Computed values

With LAK on r²SCAN geometries, we obtain for a Ga atom (bonded to 5 O; 3.97 Å from the defect) at an O vacancy with one H 2.4 Å away (charge -1; as H on metal; the missing O was bonded to 2 In, 1 Ga and 1 Zn; the metals nearest to the vacant site are In at 1.7 Å, Ga at 1.9 Å, Zn at 2.3 Å, In at 2.6 Å and Zn at 3.4 Å) in non-crystalline In–Ga–Zn oxide with [In]:[Ga]:[Zn] = 1:3:6 (remark: such values missed their lab check; a learned potential made the glass; it may ionize in a larger cell; metals trap two of the electrons, and in HSE06 such forms are almost never as stable as charge +1) a ⁷¹Ga quadrupolar coupling constant C_Q of 23.6 MHz. With r2SCAN, we obtain for a Ga atom (bonded to 5 O; 2.84 Å from the defect) at an O vacancy holding one H (charge +1; as H on metal; the missing O was bonded to 2 In and 2 Ga; nearest metals In at 1.9 Å, Ga at 2.0 Å, In at 2.1 Å, Ga at 2.9 Å and Ga at 3.6 Å) in indium gallium oxide (amorphous, 2 In per 1 Ga) (remark: such values missed their lab check; a learned potential made the glass; includes a lasting rearrangement of the glass; the sign means little, as η is near 1) a ⁷¹Ga quadrupolar coupling constant C_Q of -17.9 MHz and a η (EFG) of 1. With HSE06 on r²SCAN geometries, we obtain for a Ga atom (neighbours O at 1.85, 1.91, 1.99, 2.00 and 2.02 Å; nearest metal In at 3.04 Å; 2.62 Å from the defect) at interstitial H (charge +1; as a hydroxyl; nearest metals In at 2.6 Å, In at 2.6 Å, Ga at 2.6 Å, Ga at 2.7 Å and In at 3.0 Å) in non-crystalline In–Ga–Zn oxide with [In]:[Ga]:[Zn] = 3:2:1 (remark: such values missed their lab check; a learned potential made the glass) a ⁷¹Ga quadrupolar coupling constant C_Q of -14.9 MHz and a η (EFG) of 0.86. With HSE06 on r²SCAN geometries, we obtain for a Ga atom (with a share of the trapped electrons; neighbours O at 1.84, 1.90 and 1.91 Å; nearest metal Ga at 2.43 Å; 4.59 Å from the defect) at an O vacancy holding one H (charge -1; as H on metal; the missing O was bonded to 2 In and 1 Ga; nearest metals In at 1.6 Å, Ga at 2.4 Å, In at 2.4 Å, Ga at 2.8 Å and Zn at 3.1 Å) in amorphous In-Ga-Zn oxide (In:Ga:Zn = 2:3:1) (remark: such values missed their lab check; a learned potential made the glass; metals trap two of the electrons, and in HSE06 such forms are almost never as stable as charge +1) a ⁷¹Ga quadrupolar coupling constant C_Q of -30.3 MHz and a η (EFG) of 0.24. Calculations on a Ga atom (bonded to 4 O at 1.85 to 1.87 Å) in amorphous Ga-Zn oxide (Ga:Zn = 5:1) (defect-free, quenched sample 8) with LAK on r²SCAN geometries (remark: such values missed their lab check; a learned potential made the glass) yield a ⁷¹Ga quadrupolar coupling constant C_Q of 11.4 MHz. Calculations on a Ga atom (bonded to 5 O; to 4 O without the defect; 1.87 Å from the defect) at an O vacancy (charge +2; the missing O was bonded to 3 Ga; nearest metals Ga at 1.9 Å, Ga at 1.9 Å, Ga at 2.1 Å, Ga at 3.2 Å and Zn at 3.5 Å) in gallium zinc oxide (amorphous, 2 Ga per 1 Zn) with HSE06 on r²SCAN geometries (remark: such values missed their lab check; a learned potential made the glass; includes a lasting rearrangement of the glass) yield a ⁷¹Ga quadrupolar coupling constant C_Q of 19.8 MHz. With r2SCAN, we obtain for a Ga atom (with a share of the trapped electrons; neighbours O at 1.87, 1.90 and 1.93 Å; nearest metal In at 2.72 Å; 1.76 Å from the defect) at an O vacancy (charge 0; the missing O was bonded to 2 In and 2 Ga; nearest metals Ga at 1.8 Å, In at 1.9 Å, Ga at 2.4 Å, In at 2.6 Å and Ga at 3.4 Å) in InGaZnO4 in a low-density amorphous state at 5.53 g/cm³ (remark: such values missed their lab check; a learned potential made the glass) a ⁷¹Ga quadrupolar coupling constant C_Q of -12.2 MHz and a η (EFG) of 0.72. Calculations on a Ga atom (bonded to 4 O; to 5 O without the defect; 3.07 Å from the defect) at an O vacancy holding two H (charge 0; as two H on metals; the missing O was bonded to 1 In, 2 Ga and 1 Zn; nearest metals Ga at 1.7 Å, Zn at 1.8 Å, In at 2.2 Å, Ga at 3.1 Å and In at 3.7 Å) in non-crystalline In–Ga–Zn oxide with [In]:[Ga]:[Zn] = 2:1:1 with r2SCAN (remark: such values missed their lab check; a learned potential made the glass) yield a ⁷¹Ga quadrupolar coupling constant C_Q of 20.6 MHz and a η (EFG) of 0.61. With r2SCAN, we obtain for a Ga atom (bonded to 5 O; 3.42 Å from the defect) at an O vacancy (charge +2; the missing O was bonded to 2 Ga and 1 Zn; nearest metals Ga at 1.9 Å, Zn at 2.1 Å, Ga at 2.6 Å, Ga at 3.4 Å and Ga at 3.4 Å) in non-crystalline In–Ga–Zn oxide with [In]:[Ga]:[Zn] = 1:4:1 (remark: such values missed their lab check; a learned potential made the glass; includes a lasting rearrangement of the glass) a ⁷¹Ga quadrupolar coupling constant C_Q of -10.5 MHz and a η (EFG) of 0.37. Calculations on a Ga atom (bonded to 5 O; 3.05 Å from the defect) at interstitial H (charge -1; as H on metal; nearest metals Ga at 1.6 Å, In at 2.1 Å, Ga at 3.0 Å, Ga at 3.0 Å and Ga at 3.3 Å) in indium gallium oxide (amorphous, 1 In per 5 Ga) with HSE06 on r²SCAN geometries (remark: such values missed their lab check; a learned potential made the glass; usually not the lowest form at this charge) yield a ⁷¹Ga quadrupolar coupling constant C_Q of 23.9 MHz. With r²SCAN with semicore states, we obtain for a Ga atom (bonded to 4 O at 1.83 to 1.85 Å) (the lower in coupling of 2 such) in amorphous In-Ga-Zn oxide (In:Ga:Zn = 1:3:2) (defect-free, quenched sample 8) (remark: such values missed their lab check; a learned potential made the glass) a ⁷¹Ga quadrupolar coupling constant C_Q of 12.7 MHz. With LAK on r²SCAN geometries, we obtain for a Ga atom (neighbours O at 1.81, 1.95 and 1.96 Å; H at 1.51 Å; nearest metal Ga at 2.79 Å; 1.51 Å from the defect) at an O vacancy with one H 3.4 Å away (charge +1; as H on metal; the missing O was bonded to 1 In and 3 Ga; the metals nearest to the vacant site are Ga at 1.8 Å, Ga at 2.0 Å, Ga at 2.2 Å, In at 2.7 Å and Ga at 3.3 Å) in indium gallium oxide (amorphous, 1 In per 2 Ga) (remark: such values missed their lab check; a learned potential made the glass) a ⁷¹Ga quadrupolar coupling constant C_Q of -45.9 MHz and a η (EFG) of 0.50. Calculations on a Ga atom (with a share of the trapped electrons; neighbours O at 1.84, 1.85 and 2.01 Å; nearest metal In at 2.68 Å; 1.64 Å from the defect) at an O vacancy (charge 0; the missing O was bonded to 2 In and 1 Ga; nearest metals In at 1.6 Å, Ga at 1.6 Å, In at 2.3 Å, In at 3.2 Å and Ga at 3.5 Å) in amorphous In-Ga oxide (In:Ga = 3:1) with HSE06 on r²SCAN geometries (remark: such values missed their lab check; a learned potential made the glass) yield a ⁷¹Ga quadrupolar coupling constant C_Q of 29.3 MHz and a η (EFG) of 0.27. Calculations on a Ga atom (bonded to 4 O; 2.30 Å from the defect) at interstitial H (charge +1; as a hydroxyl; nearest metals Ga at 2.3 Å, Zn at 2.4 Å, Zn at 2.5 Å, Ga at 2.7 Å and Ga at 2.8 Å) in gallium zinc oxide (amorphous, 1 Ga per 1 Zn) with r2SCAN (remark: such values missed their lab check; a learned potential made the glass; the sign means little, as η is near 1) yield a ⁷¹Ga quadrupolar coupling constant C_Q of 12.9 MHz and a η (EFG) of 0.95. Calculations on a Ga atom (neighbours O at 1.81, 1.84 and 1.90 Å; H at 1.59 Å; nearest metal Zn at 2.95 Å; 1.59 Å from the defect) at an O vacancy holding one H (charge -1; as H on metal; the missing O was bonded to 2 In and 1 Ga; nearest metals In at 1.8 Å, In at 1.8 Å, Ga at 2.1 Å, In at 3.1 Å and Ga at 3.2 Å) in amorphous In-Ga-Zn oxide (In:Ga:Zn = 4:2:3) with LAK on r²SCAN geometries (remark: such values missed their lab check; a learned potential made the glass; it may ionize in a larger cell; metals trap two of the electrons, and in HSE06 such forms are almost never as stable as charge +1) yield a ⁷¹Ga quadrupolar coupling constant C_Q of 30.3 MHz and a η (EFG) of 0.42. With HSE06 on r²SCAN geometries, we obtain for a Ga atom (bonded to 4 O; 3.54 Å from the defect) at an O vacancy holding one H (charge -1; as H on metal; the missing O was bonded to 2 In and 2 Zn; nearest metals Zn at 1.8 Å, Zn at 1.9 Å, In at 2.4 Å, In at 3.1 Å and Zn at 3.5 Å) in non-crystalline In–Ga–Zn oxide with [In]:[Ga]:[Zn] = 2:1:3 (remark: such values missed their lab check; a learned potential made the glass; the structure isn't a minimum in HSE06; it may ionize in a larger cell; metals trap two of the electrons, and in HSE06 such forms are almost never as stable as charge +1) a ⁷¹Ga quadrupolar coupling constant C_Q of 8.7 MHz. Calculations on a Ga atom (bonded to 4 O; 2.46 Å from the defect) at interstitial H (charge +1; as a hydroxyl; nearest metals Zn at 2.2 Å, Ga at 2.5 Å, Zn at 2.5 Å, Zn at 2.9 Å and Ga at 3.0 Å) in gallium zinc oxide (amorphous, 1 Ga per 2 Zn) with r2SCAN (remark: such values missed their lab check; a learned potential made the glass; the sign means little, as η is near 1) yield a ⁷¹Ga quadrupolar coupling constant C_Q of -15.0 MHz and a η (EFG) of 0.94. Calculations on a Ga atom (bonded to 5 O at 1.87 to 2.09 Å) (the higher in coupling of 2 such) in amorphous-phase Ga2O3 (defect-free, quenched sample 6) with LAK on r²SCAN geometries (remark: such values missed their lab check; a learned potential made the glass) yield a ⁷¹Ga quadrupolar coupling constant C_Q of 22.3 MHz. Calculations on a Ga atom (bonded to 5 O; to 4 O without the defect; 3.79 Å from the defect) at an O vacancy with one H 3.3 Å away (charge -1; as H on metal; the missing O was bonded to 1 In and 2 Ga; the metals nearest to the vacant site are In at 1.5 Å, Ga at 1.7 Å, Ga at 2.7 Å, Ga at 3.5 Å and In at 3.7 Å) in indium gallium oxide (amorphous, 1 In per 1 Ga) with HSE06 on r²SCAN geometries (remark: such values missed their lab check; a learned potential made the glass; metals trap two of the electrons, and in HSE06 such forms are almost never as stable as charge +1) yield a ⁷¹Ga quadrupolar coupling constant C_Q of -10.2 MHz.